First-principles data

Q: What does HSE06 give for a H–H defect pair (H_{i}–H_{i}) in c-boron nitride (charge +1, spin 1/2, about C3v symmetry, nucleus: N with 1 H at 0.98 Å and 3 B at 1.54 Å, 3.71 Å from the atom with the most spin) (remark: this charge is never the stable one)?
A: The isotropic part of the nitrogen-14 hyperfine tensor is 5.68 MHz, the ¹⁴N dipolar HFCC A_dip (A∥ = A_iso + 2A_dip) is 1.36 MHz, the e²Qq/h (¹⁴N) is 1.54 MHz, the quadrupole asymmetry parameter is 0.00, the integrated spin magnetization in the atom's Voronoi volume is 0.018 electrons and the atomic s spin population ρs (PAW sphere) is 0.002 electrons.

Task: estimate the HSE06 result for Ga-site Au in GaN (gallium nitride) (charge -1, spin 1/2, about C3v symmetry, nucleus: N with 4 Ga at 1.96 Å, 3.2 Å from the atom with the most spin).
Answer: isotropic part of the nitrogen-14 hyperfine tensor 8.47 MHz, ¹⁴N dipolar HFCC A_dip (A∥ = A_iso + 2A_dip) 0.76 MHz, e²Qq/h (¹⁴N) 0.11 MHz, quadrupole asymmetry parameter 0.00, integrated spin magnetization in the atom's Voronoi volume 0.020 electrons and atomic s spin population ρs (PAW sphere) 0.003 electrons

Task: estimate the DD-PBE0 on HSE06 geometries result for Zr on Al's site next to Zr on Al's site in wurtzite AlN [P63mc] (charge -1, spin 1/2, about Cs symmetry, nucleus: N with 3 Al at 1.83 to 1.87 Å and 1 Zr at 2.12 Å, 2.12 Å from the atom with the most spin, mean of 2 alike).
Answer: isotropic part of the nitrogen-14 hyperfine tensor 0.73 MHz, ¹⁴N dipolar HFCC A_dip (A∥ = A_iso + 2A_dip) 1.22 MHz, e²Qq/h (¹⁴N) -0.91 MHz and integrated spin magnetization in the atom's Voronoi volume 0.037 electrons